Relaxed structures from a DFT study of these cases:
- Hf in place of one Si atom in the top plane of the Si-terminated ZrSi2(021) surface; axes c < a < b
- Hf in place of one Si atom 0.4 Å below the Si-terminated ZrSi2(021) surface; axes c < a < b
- Hf in place of one Si atom 5.3 Å below the Si-terminated ZrSi2(021) surface; axes c < a < b
- Hf in place of one Si atom 5.6 Å below the Si-terminated ZrSi2(021) surface; axes c < a < b

They can include metastable forms, forms that only their symmetry keeps from distorting, and reference structures, such as a clean host or a free molecule. Many lattices were held, and may come from another functional. Learned potentials proposed many of the starting structures, and made any amorphous part.

A slab (1 Hf, 31 Si and 16 Zr atoms), relaxed in rev-vdW-DF2 with the first 16 atoms held:
48
Lattice="8.4584 0 0 -1.6152 7.2137 0 0 0 25.7" pbc="T T F"
Si 7.926 1.775 5.5
Si 7.119 5.381 5.5
Si 4.59 1.028 5.852
Si 3.782 4.634 5.852
Zr 1.922 0.43 6.544
Zr 1.115 4.037 6.544
Zr 6.049 3.248 6.8
Zr 5.241 6.855 6.8
Si 3.381 2.651 7.493
Si 2.574 6.258 7.493
Si 0.045 1.904 7.844
Si -0.763 5.511 7.844
Si 6.331 1.417 8.789
Si 5.524 5.024 8.789
Si 2.995 0.67 9.141
Si 2.187 4.277 9.141
Zr 0.325 0.072 9.843
Zr -0.481 3.681 9.845
Zr 4.457 2.893 10.138
Zr 3.651 6.499 10.137
Si 1.797 2.298 10.806
Si 0.993 5.905 10.803
Si 6.895 1.547 11.128
Si 6.084 5.151 11.131
Si 4.748 1.065 12.123
Si 3.925 4.668 12.12
Si 1.395 0.315 12.465
Si 0.591 3.922 12.473
Zr 6.391 3.327 13.105
Zr 5.575 6.935 13.101
Zr 2.868 2.521 13.431
Zr 2.052 6.162 13.435
Si 0.199 1.93 14.102
Si -0.616 5.556 14.099
Si 4.564 4.813 14.447
Si 5.365 1.206 14.459
Si 2.382 4.311 15.412
Si 3.27 0.751 15.562
Si 7.438 3.545 15.823
Si 6.604 7.182 15.828
Zr 4.734 3.012 16.377
Zr 3.934 6.519 16.376
Zr 1.255 2.163 16.699
Zr 0.479 5.803 16.683
Si 6.341 5.218 17.307
Si 7.014 1.568 17.376
Si 2.65 4.366 17.78
Hf 3.664 0.844 18.149

A slab (1 Hf, 31 Si and 16 Zr atoms), relaxed in rev-vdW-DF2 with the first 16 atoms held:
48
Lattice="8.4584 0 0 -1.6152 7.2137 0 0 0 25.7" pbc="T T F"
Si 7.926 1.775 5.5
Si 7.119 5.381 5.5
Si 4.59 1.028 5.852
Si 3.782 4.634 5.852
Zr 1.922 0.43 6.544
Zr 1.115 4.037 6.544
Zr 6.049 3.248 6.8
Zr 5.241 6.855 6.8
Si 3.381 2.651 7.493
Si 2.574 6.258 7.493
Si 0.045 1.904 7.844
Si -0.763 5.511 7.844
Si 6.331 1.417 8.789
Si 5.524 5.024 8.789
Si 2.995 0.67 9.141
Si 2.187 4.277 9.141
Zr 0.326 0.073 9.846
Zr -0.484 3.679 9.845
Zr 4.461 2.892 10.144
Zr 3.653 6.503 10.14
Si 1.798 2.299 10.794
Si 0.989 5.897 10.795
Si 6.903 1.537 11.135
Si 6.089 5.162 11.136
Si 4.773 1.064 12.141
Si 3.946 4.681 12.128
Si 1.403 0.318 12.448
Si 0.579 3.929 12.469
Zr 6.378 3.328 13.096
Zr 5.589 6.934 13.148
Zr 2.873 2.533 13.409
Zr 2.063 6.149 13.404
Si 0.213 1.912 14.083
Si -0.615 5.564 14.127
Si 5.383 1.192 14.515
Si 4.566 4.831 14.47
Si 3.205 0.691 15.42
Si 2.371 4.338 15.39
Si 7.465 3.558 15.641
Si 8.112 0.025 16.14
Zr 4.651 2.99 16.385
Zr 3.872 6.5 16.455
Zr 1.317 2.169 16.62
Zr 0.46 5.789 16.705
Si 6.307 4.988 17.423
Si 2.598 4.361 17.736
Si 3.533 0.796 17.759
Hf 7.014 2.243 17.826

A slab (1 Hf, 31 Si and 16 Zr atoms), relaxed in rev-vdW-DF2 with the first 16 atoms held:
48
Lattice="8.4584 0 0 -1.6152 7.2137 0 0 0 25.7" pbc="T T F"
Si 7.926 1.775 5.5
Si 7.119 5.381 5.5
Si 4.59 1.028 5.852
Si 3.782 4.634 5.852
Zr 1.922 0.43 6.544
Zr 1.115 4.037 6.544
Zr 6.049 3.248 6.8
Zr 5.241 6.855 6.8
Si 3.381 2.651 7.493
Si 2.574 6.258 7.493
Si 0.045 1.904 7.844
Si -0.763 5.511 7.844
Si 6.331 1.417 8.789
Si 5.524 5.024 8.789
Si 2.995 0.67 9.141
Si 2.187 4.277 9.141
Zr 0.323 0.073 9.843
Zr -0.481 3.68 9.845
Zr 4.462 2.889 10.14
Zr 3.653 6.503 10.141
Si 1.798 2.293 10.795
Si 0.985 5.915 10.796
Si 6.9 1.556 11.134
Si 6.094 5.145 11.136
Si 4.773 1.073 12.143
Si 3.945 4.667 12.121
Si 0.594 3.919 12.448
Si 1.39 0.306 12.47
Zr 6.395 3.327 13.148
Zr 5.572 6.929 13.094
Zr 2.872 2.538 13.407
Zr 2.059 6.145 13.403
Si 0.199 1.974 14.089
Si -0.607 5.527 14.134
Si 5.395 1.218 14.516
Si 4.559 4.802 14.459
Si 3.206 0.708 15.414
Si 2.362 4.341 15.393
Si 6.653 7.187 15.649
Si 7.354 3.446 16.133
Zr 4.654 2.989 16.427
Zr 3.871 6.495 16.394
Zr 1.324 2.174 16.625
Zr 0.45 5.822 16.707
Si 6.213 5.398 17.427
Si 2.591 4.382 17.733
Si 3.551 0.806 17.757
Hf 7.265 0.997 17.814

A slab (1 Hf, 31 Si and 16 Zr atoms), relaxed in rev-vdW-DF2 with the first 16 atoms held:
48
Lattice="8.4584 0 0 -1.6152 7.2137 0 0 0 25.7" pbc="T T F"
Si 7.926 1.775 5.5
Si 7.119 5.381 5.5
Si 4.59 1.028 5.852
Si 3.782 4.634 5.852
Zr 1.922 0.43 6.544
Zr 1.115 4.037 6.544
Zr 6.049 3.248 6.8
Zr 5.241 6.855 6.8
Si 3.381 2.651 7.493
Si 2.574 6.258 7.493
Si 0.045 1.904 7.844
Si -0.763 5.511 7.844
Si 6.331 1.417 8.789
Si 5.524 5.024 8.789
Si 2.995 0.67 9.141
Si 2.187 4.277 9.141
Zr 0.333 0.08 9.829
Zr -0.499 3.67 9.822
Zr 4.456 2.889 10.111
Zr 3.657 6.503 10.118
Si 1.784 2.24 10.83
Si 0.962 5.951 10.826
Si 6.887 1.508 11.138
Si 6.155 5.211 11.148
Si 4.617 1.043 12.113
Si 4.004 4.68 12.062
Si 0.536 3.924 12.372
Hf 1.423 0.289 13.081
Zr 6.251 3.284 13.068
Zr 5.407 6.91 13.124
Zr 2.863 2.704 13.407
Zr 2.173 6.009 13.412
Si -0.049 2.125 14.115
Si -0.783 5.255 14.145
Si 5.345 1.225 14.521
Si 4.512 4.781 14.516
Si 3.143 0.71 15.308
Si 2.339 4.31 15.475
Si 6.527 7.157 15.763
Si 7.293 3.518 15.893
Zr 4.604 2.92 16.485
Zr 3.807 6.554 16.461
Zr 1.192 2.138 16.596
Zr 0.376 5.785 16.593
Si 7.051 1.519 17.346
Si 6.225 5.238 17.324
Si 3.307 0.737 17.675
Si 2.509 4.359 17.797

A slab (1 Hf, 31 Si and 16 Zr atoms), relaxed in rev-vdW-DF2 with the first 16 atoms held:
48
Lattice="8.4584 0 0 -1.6152 7.2137 0 0 0 25.7" pbc="T T F"
Si 7.926 1.775 5.5
Si 7.119 5.381 5.5
Si 4.59 1.028 5.852
Si 3.782 4.634 5.852
Zr 1.922 0.43 6.544
Zr 1.115 4.037 6.544
Zr 6.049 3.248 6.8
Zr 5.241 6.855 6.8
Si 3.381 2.651 7.493
Si 2.574 6.258 7.493
Si 0.045 1.904 7.844
Si -0.763 5.511 7.844
Si 6.331 1.417 8.789
Si 5.524 5.024 8.789
Si 2.995 0.67 9.141
Si 2.187 4.277 9.141
Zr 0.286 0.068 9.758
Zr -0.522 3.666 9.843
Zr 4.455 2.892 10.138
Zr 3.65 6.501 10.14
Si 1.008 5.843 10.744
Si 1.785 2.349 10.755
Si 6.887 1.491 11.174
Si 6.113 5.217 11.178
Si 3.964 4.679 12.119
Si 4.65 1.047 12.165
Hf 1.356 0.275 12.482
Si 0.492 3.914 12.484
Zr 6.29 3.299 13.142
Zr 5.414 6.91 13.217
Zr 2.822 2.643 13.47
Zr 2.09 6.051 13.478
Si 0.073 1.972 14.188
Si -0.72 5.458 14.206
Si 5.28 1.218 14.568
Si 4.461 4.77 14.559
Si 3.062 0.702 15.375
Si 2.291 4.303 15.525
Si 7.302 3.532 15.87
Si 6.469 7.154 15.968
Zr 4.595 2.925 16.538
Zr 3.773 6.554 16.52
Zr 1.152 2.168 16.739
Zr 0.348 5.759 16.739
Si 6.985 1.615 17.443
Si 6.194 5.139 17.405
Si 3.297 0.747 17.743
Si 2.51 4.366 17.852

A slab (1 Hf, 31 Si and 16 Zr atoms), relaxed in rev-vdW-DF2 with the first 16 atoms held:
48
Lattice="8.4584 0 0 -1.6152 7.2137 0 0 0 25.7" pbc="T T F"
Si 7.926 1.775 5.5
Si 7.119 5.381 5.5
Si 4.59 1.028 5.852
Si 3.782 4.634 5.852
Zr 1.922 0.43 6.544
Zr 1.115 4.037 6.544
Zr 6.049 3.248 6.8
Zr 5.241 6.855 6.8
Si 3.381 2.651 7.493
Si 2.574 6.258 7.493
Si 0.045 1.904 7.844
Si -0.763 5.511 7.844
Si 6.331 1.417 8.789
Si 5.524 5.024 8.789
Si 2.995 0.67 9.141
Si 2.187 4.277 9.141
Zr 0.304 0.087 9.912
Zr -0.521 3.653 9.892
Zr 4.465 3.003 10.06
Zr 3.703 6.406 10.059
Si 1.738 2.357 10.873
Si 0.962 5.824 10.862
Si 6.576 1.475 11.173
Si 6.042 5.143 11.19
Hf 3.903 0.877 11.822
Si 3.873 4.66 12.225
Si 0.416 3.875 12.549
Si 1.24 0.293 12.613
Zr 6.2 3.277 13.187
Zr 5.41 6.906 13.187
Zr 2.638 2.608 13.663
Zr 1.876 5.985 13.657
Si 0 1.902 14.2
Si -0.81 5.499 14.192
Si 5.008 1.123 14.376
Si 4.43 4.786 14.635
Si 3.022 0.676 15.582
Si 2.248 4.299 15.644
Si 7.225 3.508 15.913
Si 6.421 7.136 15.901
Zr 4.545 2.879 16.567
Zr 3.725 6.562 16.565
Zr 1.09 2.141 16.81
Zr 0.269 5.742 16.797
Si 6.947 1.552 17.41
Si 6.108 5.162 17.4
Si 3.243 0.724 17.914
Si 2.464 4.351 17.944
